DFT results

With r2SCAN+rVV10, we obtain for Li2GeBr4 (space group Fdd2) a splitting of the top two valence bands of 0.75 eV. Calculations on NaKRbAs (space group P-3m1) with r2SCAN+rVV10 yield a splitting of the top two valence bands of 0.00 eV. Calculations on C30H22N6 (space group P-1) with r2SCAN+rVV10 yield a splitting of the top two valence bands of 0.96 eV. With r2SCAN+rVV10, we obtain for Ba4As2BrCl (space group P2/m) a splitting of the top two valence bands of 0.01 eV. With r2SCAN+rVV10, we obtain for PbSr3Cl8 (space group I4/mmm) a splitting of the top two valence bands of 0.32 eV. Calculations on CdHg2SeS2 (space group Cmc2_1) with r2SCAN+rVV10 yield a splitting of the top two valence bands of 0.01 eV. With r2SCAN+rVV10, we obtain for C11H9N3O (space group P-1) a splitting of the top two valence bands of 0.01 eV. Calculations on Tl2PbTe2O6 (space group R-3m) with r2SCAN+rVV10 yield a splitting of the top two valence bands of 0.37 eV. Calculations on C28H24HgN2O2S2 (space group P-1) with r2SCAN+rVV10 yield a splitting of the top two valence bands of 0.08 eV. With r²SCAN, we obtain for AgCs2H3 (space group C2/c) a splitting of the top two valence bands of 0.01 eV. With r²SCAN, we obtain for Pb3BaBr4F4 (space group P4mm) a splitting of the top two valence bands of 0.10 eV. Calculations on Bi2ZnSr2 (space group Pbcm) with r2SCAN+rVV10 yield a splitting of the top two valence bands of 0.14 eV. With r2SCAN+rVV10, we obtain for CdKAsCl6 (space group P312) a splitting of the top two valence bands of 0.67 eV. Calculations on Bi4CaO9 (space group P2/c) with r²SCAN yield a splitting of the top two valence bands of 0.00 eV. With r²SCAN, we obtain for Tm2Te4O11 (space group C2/c) a splitting of the top two valence bands of 0.11 eV. Calculations on GeAs4S8 (space group F-43m) with r²SCAN yield a splitting of the top two valence bands of 0.00 eV.